{"formula": "tetragonal CrMnAl", "sg": "No. 107", "case": "(110) surface, CrMnAl termination above CrMnAl", "xc": "r2SCAN", "directionally averaged tensile surface stress [N/m]": 0.8}
{"formula": "YbRu3B2", "sg": "P6/mmm", "case": "(11-20) surface, ending in half a plane of Ru over YbRuB2", "xc": "r2SCAN", "directionally averaged tensile surface stress [N/m]": 0.4}
{"formula": "NbS3-I", "sg": "No. 2", "case": "(10-2) surface, S termination above half a layer of S and S", "xc": "r2SCAN+rVV10", "directionally averaged tensile surface stress [N/m]": 0.5}
{"formula": "Cu3VTe3S", "sg": "R3m", "case": "(11-20) surface, ending in CuTe over CuVTeS", "xc": "r2SCAN", "directionally averaged tensile surface stress [N/m]": 0.1}
{"formula": "hexagonal Lu2CoAl3", "sg": "No. 194", "case": "(10-11) surface, half a layer of Co termination above Al", "xc": "r2SCAN", "directionally averaged tensile surface stress [N/m]": 1.6}
{"formula": "rhombohedral MnWO3", "sg": "No. 148", "case": "(0001) surface, Mn termination above 3 O", "xc": "r2SCAN+U", "directionally averaged tensile surface stress [N/m]": -1.1}
{"formula": "CaF2-type PtAl2", "case": "(110) surface, PtAl2 termination above PtAl2", "xc": "r2SCAN", "directionally averaged tensile surface stress [N/m]": 0.2}
{"formula": "Ca3Au2Bi2", "sg": "Cmmm", "case": "(010) surface, ending in half a plane of Ca over Bi", "xc": "r2SCAN+rVV10", "directionally averaged tensile surface stress [N/m]": -0.2}